Crystal, Space group, Method, Result
AlCa₅Ga₂, I4/mcm, r2SCAN, per-atom electron population of the occupied Ga(4s) states 1.5; centre of gravity of the occupied Ga 4s states with respect to the Fermi energy -5.92 eV; per-atom electron population of the occupied Ga(4p) states 3.2; centre of gravity of the occupied Ga 4p states with respect to the Fermi energy -1.38 eV; per-atom electron population of the occupied Al(3p) states 3.6; centre of gravity of the occupied Al 3p states with respect to the Fermi energy -0.91 eV
Ce₃Rb₂S₆, C2/m, r2SCAN+rVV10, Ce–S nearest-neighbor distance 2.80 angstrom; Rb–S nearest-neighbor distance 3.37 angstrom